Computed values

- TiPd2 [I4/mmm], -3% uniaxial strain along [001]: TPSS density of electronic states g(E) within roughly 0.2 eV on either side of the Fermi level 0.691 states/eV per atom, ⟨v_F⟩ 3.177 10⁵ m/s, ΔE vs. the undeformed cell 7.456 meV atom⁻¹, uniaxial tensile stress (negative in compression) -5.266 GPa
- zircon-type LuVO4 [I41/amd], +1.2% uniaxial strain along [001]: HSE06+BSE (remark: doubtful) binding energy E_bind of the lowest momentum-direct exciton 1.038 eV, index of refraction at 589 nm (excitons included) 2.201
- rock-salt titanium nitride: r²SCAN-L theoretical electronic band gap 0.0 eV [experimental value: band gap = 0 eV (rock-salt (B1), a metal, no gap)]
- orthorhombic SrGeO₂ [Pmmn]: DFT-HSE06 theoretical electronic band gap 2.9 eV
- Ir2PdAl3 [P4/mmm], on the lattice of Ir2PdGa3: DFT-HSE06 theoretical electronic band gap 0.0 eV
- trigonal AlAu₂Cu₉ [P3̄m1]: DFT-PBEsol (remark: without LO-TO splitting) highest optical phonon frequency at Γ 298 cm-1
- trigonal HfSi₂C₃ [P3m1]: r²SCAN+D3(BJ)-ATM (remark: without LO-TO splitting) highest optical phonon frequency at Γ 918 cm-1
- orthorhombic W₂CuPd₃ [Pmm2]: DFT-r2SCAN (remark: without LO-TO splitting) highest optical phonon frequency at Γ 224 cm-1
- monoclinic seleninyl fluoride [P2₁/m], P = 4 GPa: HSE06+D3 theoretical lowest direct bandgap 5.534 eV
- Ir2ZnGa [I4/mmm]: MS-B86bl atomic volume 14 Å³ per atom
- orthorhombic InGaAsSb [Pmm2]: DFT-HSE06 theoretical electronic band gap 0.3 eV
- monoclinic BaSr₂NiO₄ [C2/c], P = 7.5 GPa: DFT-PBEsol (remark: without LO-TO splitting) highest optical phonon frequency at Γ 655 cm-1